Compound	Case	Functional	Remark	Isotropic ⁶⁹Ga hyperfine coupling a [MHz]	Axial ⁶⁹Ga hyperfine coupling b (A∥ = a + 2b) [MHz]
gallium nitride	Ru at the Ga position, charge -1, spin 2, about Cs symmetry, nucleus: Ga with 4 N at 1.95 Å, 5.22 Å from the atom with the most spin	hybrid DFT (HSE06)	the ground state is unsure; the isotropic part lacks core polarization	4.94	0.38